MS2 predicts that monoclinic CsKAg$_2$O$_4$ (C2) has an E$_f$ of -0.79 eV per atom.

mBEEF predicts that hexagonal Mo$_3$AsP$_2$ (P$\bar{6}$m2) has an E$_f$ of -0.48 eV per atom.

HSE06 hybrid DFT gives tetragonal MgHgTe$_2$ (I$\bar{4}$2d) an E$_f$ of -0.65 eV per atom.

GGA-PBEsol predicts that HfVF6 (Fm-3m) has an E$_f$ of -3.26 eV per atom.

r2SCAN meta-GGA gives Mg4HgS2Se3 (R3m) an E$_f$ of -1.28 eV per atom.

optPBE-vdW predicts that CdPb2S3 (Immm) (remark: doubtful: it includes the strain energy of another functional's geometry) has an E$_f$ of -0.66 eV per atom.

r2SCAN meta-GGA gives tetragonal Zr$_2$PtNiGe$_2$ (P$\bar{4}$m2) an E$_f$ of -0.97 eV per atom.

DFT-LDA gives orthorhombic TaIrSi$_2$ (Pmc2$_1$) an E$_f$ of -0.32 eV per atom.

HSE06 hybrid DFT gives orthorhombic CuInAl$_2$Ga$_2$O$_8$ (Imm2) (remark: doubtful: it includes the strain energy of another functional's geometry) an E$_f$ of -2.14 eV per atom.

MACE-MPA-0 (machine-learned potential) gives tetragonal CrCoPd$_2$ (P4/mmm) an E$_f$ of 0.07 eV per atom.

MACE-MPA-0 (machine-learned potential) gives monoclinic YSc$_2$In$_3$S$_6$ (C2/m) an E$_f$ of -1.34 eV per atom.

GGA-PBEsol gives Nb6Mo2WPt3 (Immm) an E$_f$ of -0.20 eV per atom.

r2SCAN meta-GGA predicts that stannite Ag$_2$CdGeSe$_4$ (I$\bar{4}$2m) has an E$_f$ of -0.37 eV per atom.

N12 predicts that tetragonal La$_2$Co$_2$SnSi (P4mm) has an E$_f$ of -0.68 eV per atom.

r2SCAN meta-GGA gives rhombohedral Mg$_3$Cd$_2$O$_5$ (R$\bar{3}$m) an E$_f$ of -2.27 eV per atom.

HSE06 hybrid DFT gives orthorhombic W$_5$Au (Cmmm) an E$_f$ of 0.33 eV per atom.

r2SCAN meta-GGA gives monoclinic Cd$_3$Hg$_3$Se$_2$S$_4$ (Cm) an E$_f$ of -0.51 eV per atom.

MS0 gives orthorhombic Rh$_2$CdZn$_3$ (Cmmm) an E$_f$ of -0.26 eV per atom.

optB88-vdW predicts that Br1 I1 O1 Rb4 (I4mm, No. 107) has an E$_f$ of -1.79 eV per atom.

GGA-PBEsol gives Mg2TeF2 (I4/mmm) an E$_f$ of -2.27 eV per atom.

HSE06 hybrid DFT gives GaBiSe4 (Cmmm) (remark: doubtful: it relaxed to a cell whose proportions differ from the given one's by over 8%) an E$_f$ of 0.02 eV per atom.

HSE06 hybrid DFT gives hexagonal CoGe$_2$Al$_6$ (P$\bar{6}$2m) (remark: doubtful: it includes the strain energy of another functional's geometry) an E$_f$ of -0.12 eV per atom.

HSE06 hybrid DFT predicts that trigonal CsKSbF$_6$ (P3m1) has an E$_f$ of -2.54 eV per atom.

DFT-LDA gives monoclinic ScAgSe$_2$ (P2/m) (remark: doubtful: it includes the strain energy of another functional's geometry) an E$_f$ of -1.03 eV per atom.